First-principles data

Crystal; Case; Method; Remark; per-cell infrared absorption intensity summed over x and y in the surface plane [km/mol]
amorphous SiO2 with 4.1 OH per nm²; "band of the rock of CH3 bonded to N (mixed with the rock of CH3 bonded to C; rock of CH2 bonded to C and N; the higher in wavenumber of 2 such; one mode per cell) at the reacting site after the step (O)2Hf(NEtMe)2* + H2O → (O)2Hf(NEtMe)(OH)* + HNEtMe (earlier: Hf(NEtMe)4 binds at O-H and loses NEtMe as HNEtMe, then the grafted group loses NEtMe as HNEtMe to another O-H), 1.5 nm² cell"; DFT (PBEsol); "not checked against measurements; one small patch, and a learned potential made the glass; the product may have lower forms; rough, from few k-points"; 21